Simulation summary

When the removal of one surface atom as GeO(g) on H-passivated Ge(111), one H per top Ge, with 21.7 nm⁻² O added by adsorption (1.25 nm² cell) is calculated with r²SCAN+rVV10 (remark: not checked against measurements; a rebuilt layer, which a real surface needn't reach; an upper bound), the lowest removal energy found among the sites, with any ligands supplied by the surface is 4.22 eV. We ran r²SCAN+rVV10 on the removal of one surface atom as SiF(g) on initially bare 4H-SiC(11-20), after adsorbing 3.7 HF per nm² (1.07 nm² cell) (remark: not checked against measurements; an upper bound) and found that its lowest removal energy found among the sites, with any ligands supplied by the surface is 9.68 eV. We ran rev-vdW-DF2//r²SCAN+rVV10 on the removal of one surface atom as SiF(g) on initially bare Si(111), with adatoms and rest atoms (2×2), after adsorbing 2.6 F per nm² (1.53 nm² cell) (remark: not checked against measurements; a rebuilt layer, which a real surface needn't reach; an upper bound) and found that its lowest removal energy found among the sites, with any ligands supplied by the surface is 4.59 eV. When the removal of one surface atom as SiF4(g) on α-quartz SiO2(0001) carrying 9.7 F/nm², where 0.7 O/nm² were each replaced by 2 F (1.44 nm² cell) is calculated with HSE06//r²SCAN+rVV10 (remark: not checked against measurements; an upper bound), the lowest removal energy found among the sites, with any ligands supplied by the surface is 2.35 eV.